When mercury(II) molybdate (HgMoO$_4$) (C2/c) (+2.4% [100] uniaxial strain) is calculated with r2SCAN meta-GGA, the lowest ω$_{opt}$(Γ) (< 0 if imaginary) is 64.68 cm-1, the average ε$_∞$ is 5.113 and the orientationally averaged refractive index in the long-wavelength limit is 2.261. We ran r2SCAN meta-GGA on SrCa4CdSe6 (C2/m) (-3.6% biaxial strain in the (010) plane) and found that its lowest ω$_{opt}$(Γ) (< 0 if imaginary) is 48.05 cm-1, its average ε$_∞$ is 5.579 and its orientationally averaged refractive index in the long-wavelength limit is 2.362. When TiO2 (P21/c) is calculated with rigid-ion Morse (force field), the lowest ω$_{opt}$(Γ) (< 0 if imaginary) is 22.73 cm-1. We ran r2SCAN meta-GGA on VAg$_3$Se$_4$ (P$\bar{4}$3m) and found that its lowest ω$_{opt}$(Γ) (< 0 if imaginary) is 32.75 cm-1, its mean κ$_{lat}$ (T = 300 K) is 1.337 W m⁻¹ K⁻¹ and its directionally averaged lattice thermal conductivity at 300 K without isotope scattering is 1.339 W m⁻¹ K⁻¹.